Compound, Space group, Method, Result
trigonal MgPt2O6, P-31m, r²SCAN, interband imaginary permittivity ε″ at 3 eV 3.3; interband imaginary permittivity ε″ at 5 eV 5.3
orthorhombic Y6Ru5In, Cmmm, r²SCAN, interband imaginary permittivity ε″ at 0.5 eV 88; interband imaginary permittivity ε″ at 0.75 eV 75; interband imaginary permittivity ε″ at 1 eV 40; interband imaginary permittivity ε″ at 1.25 eV 24; interband imaginary permittivity ε″ at 1.5 eV 18; interband imaginary permittivity ε″ at 2 eV 11
tetragonal NbAgZn6, P4/mmm, r²SCAN, interband imaginary permittivity ε″ at 3 eV 19; interband imaginary permittivity ε″ at 5 eV 11
trigonal YbCd(OH)2Br2, P3m1, r2SCAN+rVV10, interband imaginary permittivity ε″ at 3 eV 0.91; interband imaginary permittivity ε″ at 5 eV 1.0
tetragonal CaZr2Zn3, P4/mmm, r²SCAN, interband imaginary permittivity ε″ at 0.5 eV 37; interband imaginary permittivity ε″ at 0.75 eV 42; interband imaginary permittivity ε″ at 1 eV 24; interband imaginary permittivity ε″ at 1.25 eV 25; interband imaginary permittivity ε″ at 1.5 eV 28; interband imaginary permittivity ε″ at 2 eV 19
tetragonal Ba5AuIn4, P4/mmm, r²SCAN, interband imaginary permittivity ε″ at 0.5 eV 52; interband imaginary permittivity ε″ at 0.75 eV 37; interband imaginary permittivity ε″ at 1 eV 24; interband imaginary permittivity ε″ at 1.25 eV 17; interband imaginary permittivity ε″ at 1.5 eV 17; interband imaginary permittivity ε″ at 2 eV 13
orthorhombic YScCu, Pnma, r²SCAN, interband imaginary permittivity ε″ at 3 eV 9.3; interband imaginary permittivity ε″ at 5 eV 6.3
tetragonal LaSc2Fe, P4/mmm, r²SCAN, interband imaginary permittivity ε″ at 0.5 eV 40; interband imaginary permittivity ε″ at 0.75 eV 32; interband imaginary permittivity ε″ at 1 eV 31; interband imaginary permittivity ε″ at 1.25 eV 28; interband imaginary permittivity ε″ at 1.5 eV 27; interband imaginary permittivity ε″ at 2 eV 19
orthorhombic SrCa3Pd, Amm2, r²SCAN, interband imaginary permittivity ε″ at 0.5 eV 87; interband imaginary permittivity ε″ at 0.75 eV 41; interband imaginary permittivity ε″ at 1 eV 23; interband imaginary permittivity ε″ at 1.25 eV 16; interband imaginary permittivity ε″ at 1.5 eV 12; interband imaginary permittivity ε″ at 2 eV 4.8
tetragonal Ti2IrPdCu2Ga2, P-4m2, r²SCAN, interband imaginary permittivity ε″ at 0.5 eV 16; interband imaginary permittivity ε″ at 0.75 eV 5.3; interband imaginary permittivity ε″ at 1 eV 30; interband imaginary permittivity ε″ at 1.25 eV 31; interband imaginary permittivity ε″ at 1.5 eV 23; interband imaginary permittivity ε″ at 2 eV 23
tetragonal Pt5GeSi, P4/mmm, r²SCAN, interband imaginary permittivity ε″ at 3 eV 18; interband imaginary permittivity ε″ at 5 eV 8.0
orthorhombic Rh3IrAl4, Pmmm, r²SCAN, interband imaginary permittivity ε″ at 0.5 eV 18; interband imaginary permittivity ε″ at 0.75 eV 22; interband imaginary permittivity ε″ at 1 eV 23; interband imaginary permittivity ε″ at 1.25 eV 22; interband imaginary permittivity ε″ at 1.5 eV 18; interband imaginary permittivity ε″ at 2 eV 14
orthorhombic Ba3Cu3Zn8, Immm, r²SCAN, interband imaginary permittivity ε″ at 3 eV 10; interband imaginary permittivity ε″ at 5 eV 4.5
tetragonal La2Au2In, P4/mbm, r²SCAN, interband imaginary permittivity ε″ at 3 eV 10; interband imaginary permittivity ε″ at 5 eV 5.1
tetragonal HfAu, P4/nmm, r²SCAN, interband imaginary permittivity ε″ at 0.5 eV 6.0; interband imaginary permittivity ε″ at 0.75 eV 7.3; interband imaginary permittivity ε″ at 1 eV 19; interband imaginary permittivity ε″ at 1.25 eV 18; interband imaginary permittivity ε″ at 1.5 eV 19; interband imaginary permittivity ε″ at 2 eV 18
orthorhombic Sr3Sn4, Cmcm, r²SCAN, interband imaginary permittivity ε″ at 0.5 eV 29; interband imaginary permittivity ε″ at 0.75 eV 19; interband imaginary permittivity ε″ at 1 eV 17; interband imaginary permittivity ε″ at 1.25 eV 17; interband imaginary permittivity ε″ at 1.5 eV 19; interband imaginary permittivity ε″ at 2 eV 22
tetragonal LaRh2SnAs, P4/nmm, r²SCAN, interband imaginary permittivity ε″ at 0.5 eV 42; interband imaginary permittivity ε″ at 0.75 eV 34; interband imaginary permittivity ε″ at 1 eV 31; interband imaginary permittivity ε″ at 1.25 eV 25; interband imaginary permittivity ε″ at 1.5 eV 18; interband imaginary permittivity ε″ at 2 eV 13
tetragonal TaPd9Al2, P4/mmm, r²SCAN, interband imaginary permittivity ε″ at 0.5 eV 29; interband imaginary permittivity ε″ at 0.75 eV 27; interband imaginary permittivity ε″ at 1 eV 29; interband imaginary permittivity ε″ at 1.25 eV 33; interband imaginary permittivity ε″ at 1.5 eV 40; interband imaginary permittivity ε″ at 2 eV 37
tetragonal SrPtSnGe2, I4mm, r²SCAN, interband imaginary permittivity ε″ at 3 eV 15; interband imaginary permittivity ε″ at 5 eV 7.5
SrNi2Cu4, I4/mmm, r²SCAN, interband imaginary permittivity ε″ at 0.5 eV 61; interband imaginary permittivity ε″ at 0.75 eV 53; interband imaginary permittivity ε″ at 1 eV 42; interband imaginary permittivity ε″ at 1.25 eV 30; interband imaginary permittivity ε″ at 1.5 eV 27; interband imaginary permittivity ε″ at 2 eV 19
Sc4CuGaO, Cmcm, r²SCAN, interband imaginary permittivity ε″ at 0.5 eV 13; interband imaginary permittivity ε″ at 0.75 eV 25; interband imaginary permittivity ε″ at 1 eV 36; interband imaginary permittivity ε″ at 1.25 eV 34; interband imaginary permittivity ε″ at 1.5 eV 26; interband imaginary permittivity ε″ at 2 eV 20
Y2Rh2Ga, Immm, r²SCAN, interband imaginary permittivity ε″ at 3 eV 17; interband imaginary permittivity ε″ at 5 eV 7.6
tetragonal SrLa4Pt4, I4/m, r²SCAN, interband imaginary permittivity ε″ at 3 eV 6.0; interband imaginary permittivity ε″ at 5 eV 5.1
tetragonal Sc2ZrGa, P4/mmm, r²SCAN, interband imaginary permittivity ε″ at 3 eV 15; interband imaginary permittivity ε″ at 5 eV 7.1
V4MoFe3, Pmmm, r²SCAN, interband imaginary permittivity ε″ at 0.5 eV 52; interband imaginary permittivity ε″ at 0.75 eV 42; interband imaginary permittivity ε″ at 1 eV 39; interband imaginary permittivity ε″ at 1.25 eV 34; interband imaginary permittivity ε″ at 1.5 eV 27; interband imaginary permittivity ε″ at 2 eV 24
trigonal FeAuSn2, P-3m1, r²SCAN, interband imaginary permittivity ε″ at 0.5 eV 72; interband imaginary permittivity ε″ at 0.75 eV 49; interband imaginary permittivity ε″ at 1 eV 37; interband imaginary permittivity ε″ at 1.25 eV 37; interband imaginary permittivity ε″ at 1.5 eV 33; interband imaginary permittivity ε″ at 2 eV 26
hexagonal MnAuZn, P-62m, r²SCAN, interband imaginary permittivity ε″ at 0.5 eV 81; interband imaginary permittivity ε″ at 0.75 eV 48; interband imaginary permittivity ε″ at 1 eV 37; interband imaginary permittivity ε″ at 1.25 eV 35; interband imaginary permittivity ε″ at 1.5 eV 24; interband imaginary permittivity ε″ at 2 eV 17
tetragonal Pd4Pt4Te, I4/mmm, r²SCAN, interband imaginary permittivity ε″ at 3 eV 12; interband imaginary permittivity ε″ at 5 eV 5.1
orthorhombic Pd6Au5Ga, Immm, r²SCAN, interband imaginary permittivity ε″ at 3 eV 9.6; interband imaginary permittivity ε″ at 5 eV 5.1
cubic MgAgZn4, F-43m, r²SCAN, interband imaginary permittivity ε″ at 0.5 eV 26; interband imaginary permittivity ε″ at 0.75 eV 21; interband imaginary permittivity ε″ at 1 eV 26; interband imaginary permittivity ε″ at 1.25 eV 46; interband imaginary permittivity ε″ at 1.5 eV 54; interband imaginary permittivity ε″ at 2 eV 45
tetragonal MgIr4Si6, I-42m, r²SCAN, interband imaginary permittivity ε″ at 0.5 eV 14; interband imaginary permittivity ε″ at 0.75 eV 17; interband imaginary permittivity ε″ at 1 eV 16; interband imaginary permittivity ε″ at 1.25 eV 9.7; interband imaginary permittivity ε″ at 1.5 eV 8.5; interband imaginary permittivity ε″ at 2 eV 7.9
tetragonal La2Pd4Sn3Bi, P-4m2, r²SCAN, interband imaginary permittivity ε″ at 3 eV 9.8; interband imaginary permittivity ε″ at 5 eV 8.4